DFT results

[r2SCAN+rVV10] a-Si0.78B0.22O0.887N0.669 (remark: a learned potential made the glass): harmonic lattice specific heat CV at 100 K = 0.211 kJ/(kg K), harmonic lattice specific heat CV at 150 K = 0.365 kJ/(kg K), harmonic lattice specific heat CV at 200 K = 0.505 kJ/(kg K), harmonic lattice specific heat CV at 250 K = 0.627 kJ/(kg K), harmonic lattice specific heat CV at 300 K = 0.732 kJ/(kg K), harmonic lattice specific heat CV at 400 K = 0.895 kJ/(kg K)
[r2SCAN+rVV10] amorphous Hf67Si14Ba13Al6 oxide (remark: a learned potential made the glass): harmonic lattice specific heat CV at 500 K = 0.361 kJ/(kg K), harmonic lattice specific heat CV at 600 K = 0.374 kJ/(kg K)
[r²SCAN] amorphous Co83B12Cr5 (remark: a learned potential made the glass; some cells are partly ordered): harmonic lattice specific heat CV at 100 K = 0.231 kJ/(kg K), harmonic lattice specific heat CV at 150 K = 0.320 kJ/(kg K), harmonic lattice specific heat CV at 200 K = 0.371 kJ/(kg K), harmonic lattice specific heat CV at 250 K = 0.401 kJ/(kg K), harmonic lattice specific heat CV at 300 K = 0.419 kJ/(kg K), harmonic lattice specific heat CV at 400 K = 0.441 kJ/(kg K)
[r2SCAN+rVV10] amorphous 43.8SiO2-37.9TiO2-18.3Nb2O5 (mol%) (remark: a learned potential made the glass): harmonic lattice specific heat CV at 500 K = 0.744 kJ/(kg K), harmonic lattice specific heat CV at 600 K = 0.780 kJ/(kg K)
[r²SCAN] Fe53Co31B16 amorphous alloy (remark: a learned potential made the glass): harmonic lattice specific heat CV at 100 K = 0.232 kJ/(kg K), harmonic lattice specific heat CV at 150 K = 0.328 kJ/(kg K), harmonic lattice specific heat CV at 200 K = 0.384 kJ/(kg K), harmonic lattice specific heat CV at 250 K = 0.418 kJ/(kg K), harmonic lattice specific heat CV at 300 K = 0.440 kJ/(kg K), harmonic lattice specific heat CV at 400 K = 0.465 kJ/(kg K)
[r2SCAN+rVV10] a-Sb47Te53 (remark: a learned potential made the glass): harmonic lattice specific heat CV at 500 K = 0.198 kJ/(kg K), harmonic lattice specific heat CV at 600 K = 0.199 kJ/(kg K)
[r2SCAN+rVV10] amorphous 37.7SnO2-18.2In2O3-32.5ZnO-11.7Ga2O3 (mol%) (remark: a learned potential made the glass): harmonic lattice specific heat CV at 100 K = 0.179 kJ/(kg K), harmonic lattice specific heat CV at 150 K = 0.262 kJ/(kg K), harmonic lattice specific heat CV at 200 K = 0.325 kJ/(kg K), harmonic lattice specific heat CV at 250 K = 0.372 kJ/(kg K), harmonic lattice specific heat CV at 300 K = 0.406 kJ/(kg K), harmonic lattice specific heat CV at 400 K = 0.449 kJ/(kg K)
[r2SCAN+rVV10] amorphous B58Si36C6 at 2.074 g/cm³ (remark: a learned potential made the glass): harmonic lattice specific heat CV at 500 K = 1.20 kJ/(kg K), harmonic lattice specific heat CV at 600 K = 1.27 kJ/(kg K)
[r²SCAN] amorphous Mo55Ni17Ti17Co11 (remark: a learned potential made the glass; some cells are partly ordered): harmonic lattice specific heat CV at 500 K = 0.315 kJ/(kg K), harmonic lattice specific heat CV at 600 K = 0.317 kJ/(kg K)
[r2SCAN+rVV10] amorphous Zr70Pb30 oxide (remark: a learned potential made the glass): harmonic lattice specific heat CV at 100 K = 0.158 kJ/(kg K), harmonic lattice specific heat CV at 150 K = 0.230 kJ/(kg K), harmonic lattice specific heat CV at 200 K = 0.284 kJ/(kg K), harmonic lattice specific heat CV at 250 K = 0.322 kJ/(kg K), harmonic lattice specific heat CV at 300 K = 0.349 kJ/(kg K), harmonic lattice specific heat CV at 400 K = 0.382 kJ/(kg K)
[r2SCAN+rVV10] a-Si0.42Al0.23Zr0.23Sr0.12O0.81N0.637 (remark: a learned potential made the glass): harmonic lattice specific heat CV at 100 K = 0.197 kJ/(kg K), harmonic lattice specific heat CV at 150 K = 0.313 kJ/(kg K), harmonic lattice specific heat CV at 200 K = 0.412 kJ/(kg K), harmonic lattice specific heat CV at 250 K = 0.493 kJ/(kg K), harmonic lattice specific heat CV at 300 K = 0.558 kJ/(kg K), harmonic lattice specific heat CV at 400 K = 0.651 kJ/(kg K)
[r2SCAN+rVV10] amorphous 31Ta2O5-24Al2O3-45HfO2 (mol%) (remark: a learned potential made the glass): harmonic lattice specific heat CV at 100 K = 0.131 kJ/(kg K), harmonic lattice specific heat CV at 150 K = 0.199 kJ/(kg K), harmonic lattice specific heat CV at 200 K = 0.254 kJ/(kg K), harmonic lattice specific heat CV at 250 K = 0.297 kJ/(kg K), harmonic lattice specific heat CV at 300 K = 0.330 kJ/(kg K), harmonic lattice specific heat CV at 400 K = 0.374 kJ/(kg K)